First-principles data

Calculations on Cu2Pd6V (C2/m) with DFT-r2SCAN yield a V 3d PDOS at EF (states/eV/V atom) of 1.57, a Pd 4d PDOS at EF (states/eV/Pd atom) of 0.53 and a Cu 3d PDOS at EF (states/eV/Cu atom) of 0.15.
With r²SCAN+rVV10, we obtain for CH4LiO3P (P2_1/c) a single-crystal elastic constant C44 of 12.7 GPa, a single-crystal elastic constant C55 of 5.8 GPa, a single-crystal elastic constant C66 of 6.0 GPa, a single-crystal elastic constant C15 of -0.4 GPa, a single-crystal elastic constant C25 of -1.4 GPa and a single-crystal elastic constant C35 of -1.7 GPa.
Calculations on In3Pt12Hf (P4/mmm) with DFT-r2SCAN yield a CIE L* of 84, an a* of -6, a colour coordinate b* of 4 and a C*ab of 7.
With r²SCAN shifted to the HSE06 gap, we obtain for TaFrB2O6 (Pmn2_1) an E_onset (direct absorption, α = 1/μm) of 5.59 eV, a calculated absorption threshold measured from the band-gap energy of 0.63 eV, an E_onset (direct absorption, α = 10/μm) of 5.82 eV, a direct absorption coefficient at 589 nm of 0.00 per μm and an ideal PCE at 0.5 μm absorber thickness (direct transitions only) of 0.0 %.
With DFT-r2SCAN, we obtain for Ca11Mg9Zn4 (Cmmm) a mean atomic volume of 28.7 Å³/atom.
With r²SCAN+rVV10, we obtain for Nb3SCl7 (P3m1) a per-atom electron population of the occupied Nb(4d) states of 3.9, a per-atom electron population of the occupied S(3p) states of 4.3, an occupied S 3p band center relative to the valence band maximum of -3.01 eV, a per-atom electron population of the occupied Cl(3p) states of 5.3 and an occupied Cl 3p band center relative to the valence band maximum of -4.14 eV.
Calculations on ZnSrGe2 (Cmcm) with DFT-r2SCAN yield a ρλ figure of merit along the worst transport axis of 54.4 ×10⁻¹⁶ Ω m².
With DFT-r2SCAN, we obtain for HfTi3P4 (P3m1) a calculated SOC-corrected band gap of 0.00 eV.
Calculations on ordered ZrSiSe0.5S0.5 (P4mm) with DFT-r2SCAN yield an absolute value of eQV_zz/h at the sulfur nucleus of 4.53 MHz and a S NQR frequency ν_NQR (highest line) of 2.26 MHz.
With DFT-r2SCAN, we obtain for In2AuPd2 (P4/mbm) a DOS at the Fermi level of 0.34 per eV per atom.
Calculations on Zn2GdCeAs2O2 (P4mm) with DFT-r2SCAN yield an E_hull of 3 meV/atom, an E_coh of 4.81 eV per atom and a density of 7.01 g cm⁻³.
Calculations on Mn3LiS4F2 (P-3m1) with r²SCAN+rVV10 yield an unscreened intraband plasma energy of 2.13 eV, a smallest principal value of unscreened ħω_p of 0.08 eV, a lowest volume plasmon energy Ep of 18.08 eV, an interband transition threshold of 0.38 eV, a solar energy absorption of an opaque layer of 72 % and a visible light transmittance of a 10 nm film of 59 %.